Formula  System  Theory  Remark  Activation barrier from the separately adsorbed reactants [eV]
reaction Hf(N(CH3)2)3(NH2)* + H* → Hf(N(CH3)2)2(NH2)* + HN(CH3)2* on Hf/N-terminated HfN(100)  -  rev-vdW-DF2  this method missed its lab check; a much lower path may exist  2.31
reaction Ru(hfac)2(CO)2* + O* → Ru(CF3C(O)CC(CF3)O)(hfac)(CO)2* + OH* on Ru(0001) precovered with 5.0 O per nm²  1.59 nm² cell, hfac: hexafluoroacetylacetonate  RPBE//rev-vdW-DF2  -  1.98
Ir(cyclohexa-1,3-diene)_ads + O_ads → Ir(cyclo[CH₂CHCHCHCHCH])_ads + OH_ads on the (100) facet of iridium  chd: 1,3-cyclohexadiene  RPBE//rev-vdW-DF2  -  1.07
reaction Rh(EtCp)(chd)* + O* → Rh(cyclo[C(CHCH3)CHCHCHCH])(chd)* + OH* on Rh(111) precovered with 7.6 O per nm²  1.57 nm² cell, chd: 1,3-cyclohexadiene  RPBE//rev-vdW-DF2  the layer rearranges into a lower form than its reference; includes a transfer of charge that depends on the cell, and is probably overstated; the layer has a lower arrangement that the search missed; the search may have missed a lower arrangement of the layer  1.03
surface step MoO₂F₂* + Si* → MoO₂F* + SiF* on an Mo(110) slab carrying 10.7 preadsorbed Si atoms per nm²  surface cell area 1.12 nm²  r2SCAN+rVV10//rev-vdW-DF2  the same calculation in rev-vdW-DF2 missed its lab check on clean surfaces' barriers; the surface itself rearranges; an adsorbed state may be short-lived  0.44